Calculated properties

1. ordered Sn0.125Ge0.75Si0.125 in R3m, C_{Ge} defect (site 1 of 6), 1 in 24: PBEsol density of electronic states g(E) within roughly 0.4 eV on either side of the Fermi level 0.100 states/eV per atom
2. ordered InP0.5Sb0.5 in P3m1, Ge_{P} defect, 1 in 9: AM05 density of electronic states g(E) within roughly 0.4 eV on either side of the Fermi level 0.147 states/eV per atom
3. Sc3AgIn2 in P-3m1: r2SCAN+SOC density of electronic states g(E) within roughly 0.4 eV on either side of the Fermi level 0.737 states/eV per atom
4. ordered W0.75Mo0.25 in Fm-3m, neutral Mo_{W} defect (next to 4 Mo and 4 W), 32-atom cell: r2SCAN+SOC (remark: doubtful) density of electronic states g(E) within roughly 0.4 eV on either side of the Fermi level 0.506 states/eV per atom
5. Ca5Sn2Sb in I4/mcm: r2SCAN density of electronic states g(E) within roughly 0.4 eV on either side of the Fermi level 0.286 states/eV per atom
6. Zr3Nb2MoN6 in P-6m2, W substituting for Nb, 1 in 8: HSE06 density of electronic states g(E) within roughly 0.4 eV on either side of the Fermi level 0.324 states/eV per atom
7. Pt3Si in Pnma, Au_{Pt} defect (10-fold site), 4.17% Au: PBEsol density of electronic states g(E) within roughly 0.4 eV on either side of the Fermi level 0.290 states/eV per atom
8. Hf3Si in I-4: r2SCAN density of electronic states g(E) within roughly 0.4 eV on either side of the Fermi level 0.805 states/eV per atom
9. Mg4LaGa3 in P4/mmm, neutral Ga vacancy (8-fold site), 32-atom cell: vdW-DF-C09 density of electronic states g(E) within roughly 0.4 eV on either side of the Fermi level 0.378 states/eV per atom
10. Zr2NbSe6, I_{Se} defect (next to 1 Nb and 2 Zr) in a sheet, 1 in 18: rev-vdW-DF2 (remark: doubtful: the cells may differ in a second way, such as a distortion that only some of them made, so their differences needn't come from the stated change) density of electronic states g(E) within roughly 0.4 eV on either side of the Fermi level 0.476 states/eV per atom
11. rhombohedral BaBiO3 in R-3, Lu substituting for Ba, 1 in 6: HSE06 density of electronic states g(E) within roughly 0.4 eV on either side of the Fermi level 0.076 states/eV per atom
12. SrPdAu4 in P-6m2: vdW-DF3-opt2 (remark: doubtful) density of electronic states g(E) within roughly 0.4 eV on either side of the Fermi level 0.268 states/eV per atom